Simulation summary

amorphous phase of ZnSnO3, one H2 molecule, at one cell's bottleneck, centred 1.66 Å from the nearest atom of the undisturbed glass, closest contact H to O 1.68 Å by transition-state theory on r²SCAN+rVV10 (remark: not checked against measurements; a learned potential made the glass; for the intact gas, which may also react with the glass; the gas reacts beyond the saddle; the energy may include a settling of the glass; a lower path may be missing; uncertain by an order of magnitude or more; a real film may be far more permeable) => log10 permeability coefficient (mol m⁻¹ s⁻¹ Pa⁻¹) for that cell at 25 °C, dilute gas -46.3, log10 permeability coefficient (mol m⁻¹ s⁻¹ Pa⁻¹) for that cell at 200 °C, dilute gas -34.1, log10 permeability coefficient (mol m⁻¹ s⁻¹ Pa⁻¹) for that cell at 400 °C, dilute gas -28.0
boron-doped amorphous silica (4 B per 15 Si, Si30B8O72 supercell), one N2 molecule by transition-state theory on rev-vdW-DF2 on r²SCAN+rVV10 geometries (remark: not checked against measurements; the glass is a bond-switching model; uncertain by an order of magnitude or more; a real film may be far more permeable) => log10 permeability in mol/(m s Pa) at 200 °C (dilute-gas limit, median of 5 cells) -24.3, log10 permeability in mol/(m s Pa) at 400 °C (dilute-gas limit, median of 5 cells) -21.3, log10 permeability in mol/(m s Pa) at 900 °C (dilute-gas limit, median of 5 cells) -18.1